DFT results

Crystal & Method & Formation energy from the elements [eV per atom] & measured \\
\hline
wurtzite ZnS & WC & -0.82 & ZnS (zinc blende, F-43m): formation enthalpy = -203 kJ/mol (298 K) \\